| crystal | symmetry | case | method | volumetric change [%] |
|---|---|---|---|---|
| NiAuSi4 | P4/mmm | at 6 GPa | DFT-PBE | -4.436 |
| alpha-lithium aluminate | - | at 12 GPa | DFT-PBE | -7.211 |
| Ba2SrO3 | P-3m1, trigonal | at 3 GPa | DFT-PBE | -3.726 |
| Pb2SnSe3 | P-3m1, trigonal | at 3 GPa | DFT-PBE | -5.497 |
| CaSc2Sn2 | P4mm, tetragonal | at 8 GPa | DFT-PBEsol | -19.20 |
| WBiI | P-6m2, hexagonal | at 1 GPa | rev-vdW-DF2 | -2.091 |
| Si2CSn | R3m | at 4 GPa | rev-vdW-DF2 | -5.523 |
| ZnSn3O4 | P4mm, tetragonal | at 1.5 GPa | r2SCAN+rVV10 | -4.779 |
| tetragonal bismuth oxychloride | - | at 2 GPa | PBE+D3(BJ) | -3.192 |
| Pb5C4Ge | P3m1, trigonal | at 3 GPa | DFT (r2SCAN) | -3.643 |
| TiOF2 | P4/mmm | at 1.5 GPa | DFT (LDA) | -0.953 |
| CuBiTe2 | R3m, rhombohedral | at 3 GPa | DFT-PBE | -8.310 |
| t-zirconia | - | at 5 GPa | DFT-PBEsol | -2.461 |
| Ga4N3Sb | P3m1, trigonal | at 2 GPa | r2SCAN+rVV10 | -2.810 |
| PdCoNi6 | R-3m | at 10 GPa | DFT-PBEsol | -4.109 |
| WZrS3Se | P3m1, trigonal | at 6 GPa | rev-vdW-DF2 | -10.07 |
| Li2PdI6 | I4/mmm, tetragonal | at 1.5 GPa | DFT-PBE | -7.679 |
| lanthanum lutetium oxide | P-3m1, trigonal | at 3 GPa | DFT-PBE | -2.239 |
| CaSnO3 | R-3 | at 3 GPa | DFT-PBEsol | -2.203 |
| InAl2P3 | P3m1, trigonal | at 2 GPa | DFT-PBE | -2.528 |
| MgScAlO4 | R3m, rhombohedral | at 8 GPa | DFT-PBEsol | -4.112 |
| ordered In0.6Ga0.4P0.8As0.2 | R3m, rhombohedral | at 8 GPa | DFT-PBEsol | -8.927 |
| BeCdSi2P4 | I-4, tetragonal | at 12 GPa | DFT-PBE | -10.74 |
| ordered Si3.5Ge1.5C2 | R3m, rhombohedral | at 6 GPa | rev-vdW-DF2 | -5.392 |
| V2Se5 | I4/mmm, tetragonal | at 6 GPa | DFT (r2SCAN) | -18.35 |
| GeSi2O6 | C222 | at 9 GPa | DFT-PBEsol | -7.479 |
| CsPbClBr2 | P4/mmm, tetragonal | at 0.5 GPa | DFT-PBE | -2.365 |
| hexagonal Ni2In | P63/mmc, hexagonal | at 2 GPa | DFT (r2SCAN) | -1.237 |
| L10 NiFe | P4/mmm | at 9 GPa | DFT-PBEsol | -3.866 |
| Co4C2AsCl | P-6m2, hexagonal | at 8 GPa | DFT (r2SCAN) | -3.785 |
| Sn2Si2CGe3 | R3m, rhombohedral | at 1 GPa | DFT (r2SCAN) | -1.347 |
| LuIn2Bi2As | P-6m2, hexagonal | at 1.5 GPa | DFT (LDA) | -4.115 |